Simulation summary

With r2SCAN on PBEsol geometries, we obtain for randomly distributed O interstitials in cobalt monosilicide (CoSi) in No. 198 (12.0 per 100 lattice sites, begun with parallel moments) (remark: some moments ended antiparallel, which may not be the lowest order; a cell changed shape, which a film might not allow; not fully relaxed; this functional tends to overestimate metals' moments) an average local moment magnitude of 0.19 μB and a maximum magnitude of the on-site magnetic moment of 1.24 μB.